Calculated properties

BiSi4N7 (F-43m) by DFT-r2SCAN => formation energy -0.51 eV/atom
CuAs (P63/mmc) by DFT-r2SCAN => formation energy 0.20 eV/atom
Hf6NTe2 (P21212), no spin by DFT-r2SCAN => formation energy -0.83 eV/atom
Mo2WC2O2 (R-3m) by DFT-r2SCAN => formation energy -0.96 eV/atom
MgBe4TeSe4 (P21) by r2SCAN+rVV10 => formation energy -0.91 eV/atom
Ni2Pd4AgAu3 (C2/m) by DFT-r2SCAN => formation energy -0.05 eV/atom
CoMoGe (F-43m) by DFT-r2SCAN => formation energy 0.01 eV/atom
MoBi23As8Te24 (P1) by r2SCAN+rVV10 => formation energy -0.11 eV/atom